Calculated properties

According to r2SCAN, from the optical spectrum, Ca5Au3 (space group I4/mcm) has an ω_p,intra of 3.03 eV. At the r2SCAN+rVV10 level, CsBaI₃ (space group P4/nmm) shows a density of 4.65 g/cm^3, a ΔE vs. competing phases of 75 meV/atom and an E_coh per atom of 3.39 eV atom⁻¹. Measurements on CsBaI3 (phase not stated) find a density of 4.8 g/cm³ (single crystal, Eu-doped).